First-principles data

[r2SCAN-L] WSi5C5N (P1), close pair: DOS within ~0.4 eV of E_F = 0.423 states/eV per atom
[r2SCAN-L] tetragonal Pt₂Ni₂Cu₃Ru (#107): DOS within ~0.4 eV of E_F = 1.248 states/eV per atom, DOS spin polarization near E_F = -23.49 %, largest single-site spin moment (m_max) = 0.451 Bohr magnetons
[OFR2] ZrVB4 (P6/mmm), Hf substituting for Zr, 1 in 4: DOS within ~0.4 eV of E_F = 0.340 states/eV per atom
[PBEsol] orthorhombic ScPtAl (#62), neutral scandium antisite on the platinum site, supercell of 24 atoms: DOS within ~0.4 eV of E_F = 0.614 states/eV per atom
[r2SCAN] rhombohedral Ag₃GaBi₃S₈ (#166): DOS within ~0.4 eV of E_F = 0.272 states/eV per atom
[PBEsol] orthorhombic manganese monoboride (#63), beryllium substituting for manganese, 1/12 substitution: DOS within ~0.4 eV of E_F = 0.663 states/eV per atom, DOS spin polarization near E_F = 22.00 %, net spin magnetization integrated over the cell = 15.39 Bohr magnetons, largest single-site spin moment (m_max) = 1.695 Bohr magnetons
[HSE06] hexagonal BaRh₆Ge₄ (#187), neutral rhodium antisite on the germanium site (9-fold site), supercell of 33 atoms: DOS within ~0.4 eV of E_F = 0.464 states/eV per atom
[r2SCAN+D4] trigonal BaLa₂Se₃ (#164), neutral lanthanum antisite on the barium site, supercell of 24 atoms: DOS within ~0.4 eV of E_F = 0.533 states/eV per atom
[PBEsol] MgCuPI (Pmm2): DOS within ~0.4 eV of E_F = 0.461 states/eV per atom, isotropic shear modulus μ (Hill approximation) = 7.01 GPa, Hill-averaged Young's modulus = 19.94 GPa, Poisson's ratio from the Hill-averaged bulk and shear moduli = 0.423
[rVV10] trigonal AuSb₄Te₇ (#164), tin substituting for antimony (site 2 of 2), 1/12 substitution: DOS within ~0.4 eV of E_F = 0.456 states/eV per atom
[LDA] monoclinic InB₄Sb₅ (#8): DOS within ~0.4 eV of E_F = 0.156 states/eV per atom
[r2SCAN] trigonal K₃Ta₂PbO₉ (#164), neutral vacancy on the potassium sublattice (site 2 of 2), supercell of 30 atoms: DOS within ~0.4 eV of E_F = 0.541 states/eV per atom
[HSE06] tetragonal triiron aluminide (#139) (remark: doubtful: the cells may be in different spin or electronic states, so their differences needn't come from the stated change): DOS within ~0.4 eV of E_F = 0.412 states/eV per atom, DOS spin polarization near E_F = -40.49 %, largest single-site spin moment (m_max) = 2.904 Bohr magnetons [experiment: Fe3Al (D03, Fm-3m): ordered moment 1.46 μB (for Fe, Fe1 site)]
[r2SCAN] tetragonal IrPd₂Zn₅ (#139), neutral interstitial carbon atom, supercell of 32 atoms: DOS within ~0.4 eV of E_F = 0.273 states/eV per atom
[PBEsol] tetragonal Pt₇AlGe₂ (#139), tin substituting for germanium, 1/6 substitution: DOS within ~0.4 eV of E_F = 0.418 states/eV per atom
[HSEsol] orthorhombic HfZr₂PtAuNiAl₃ (#44): DOS within ~0.4 eV of E_F = 0.390 states/eV per atom, HfZr₂Pt₂NiAl₃–HfZr₂Au₂NiAl₃ mixing energy (Amm2 endmembers as reference) = 13.06 meV per atom
[HSE06] Y4AuGaO (P21/m), neutral Ga-on-Y antisite (next to 1 O), 28-atom cell: DOS within ~0.4 eV of E_F = 0.333 states/eV per atom
[PBEsol] trigonal Co₁₂Al₁₁CdSi₆ (#157): DOS within ~0.4 eV of E_F = 0.606 states/eV per atom
[PBEsol] Fe₂NiGa inverse Heusler alloy, neutral gallium antisite on the nickel site, supercell of 32 atoms: DOS within ~0.4 eV of E_F = 0.683 states/eV per atom, DOS spin polarization near E_F = -25.75 %, net spin magnetization integrated over the cell = 37.36 Bohr magnetons, largest single-site spin moment (m_max) = 2.624 Bohr magnetons
[PBEsol] monoclinic Fe₃Pt₄PdNi₄ (#6), neutral vacancy on the nickel sublattice (next to 4 Fe, 4 Ni, 2 Pd and 2 Pt), supercell of 24 atoms: DOS within ~0.4 eV of E_F = 0.949 states/eV per atom, DOS spin polarization near E_F = -48.37 %, net spin magnetization integrated over the cell = 26.95 Bohr magnetons, largest single-site spin moment (m_max) = 3.172 Bohr magnetons
[r2SCAN+SOC] monoclinic YHf₅N₆ (#12), neutral nitrogen interstitial, supercell of 36 atoms: DOS within ~0.4 eV of E_F = 0.226 states/eV per atom
[r2SCAN+D3(BJ)] Cs2TaBr2I4 (C2/m), Ba substituting for Cs, 1 in 8: DOS within ~0.4 eV of E_F = 0.719 states/eV per atom
[PBEsol] PtTe5 (Cmmm), Pd substituting for Pt, 1 in 6: DOS within ~0.4 eV of E_F = 0.354 states/eV per atom
[BEEF-vdW] trigonal Sb₄AsTe₇ (#164): DOS within ~0.4 eV of E_F = 0.372 states/eV per atom
[PBEsol] monoclinic Co₅IrPd₆ (#8), two solute atoms near each other: DOS within ~0.4 eV of E_F = 1.133 states/eV per atom, DOS spin polarization near E_F = -45.43 %, largest single-site spin moment (m_max) = 2.003 Bohr magnetons, E(pair) − E(isolated defects) = 0.044 eV
[SG4] hexagonal Nb₂Ni₃Si (#194), neutral vacancy on the niobium sublattice, supercell of 36 atoms: DOS within ~0.4 eV of E_F = 1.107 states/eV per atom
[optB86b-vdW+U] Hf2ZrTiN4 (P4/mmm): DOS within ~0.4 eV of E_F = 0.377 states/eV per atom
[r2SCAN+SOC] L12 NbRu₃, arsenic substituting for niobium, 1/8 substitution: DOS within ~0.4 eV of E_F = 1.042 states/eV per atom
[r2SCAN+rVV10] Ba3Fe2SnO9 (P4/mmm), Zn substituting for Fe, 1 in 4: DOS within ~0.4 eV of E_F = 0.185 states/eV per atom, net spin magnetization integrated over the cell = 10.14 Bohr magnetons, largest single-site spin moment (m_max) = 2.983 Bohr magnetons
[r2SCAN] monoclinic Y₂GaSnGe (#11), aluminum substituting for gallium, 1/6 substitution: DOS within ~0.4 eV of E_F = 0.478 states/eV per atom
[r2SCAN+rVV10] tetragonal Sc₂Ni₉Ga (#123), zinc substituting for nickel (site 3 of 4), 1/36 substitution: DOS within ~0.4 eV of E_F = 0.606 states/eV per atom, DOS spin polarization near E_F = -46.66 %, net spin magnetization integrated over the cell = 6.625 Bohr magnetons, largest single-site spin moment (m_max) = 0.454 Bohr magnetons
[r2SCAN] tetragonal TaVRh₆ (#123): DOS within ~0.4 eV of E_F = 0.600 states/eV per atom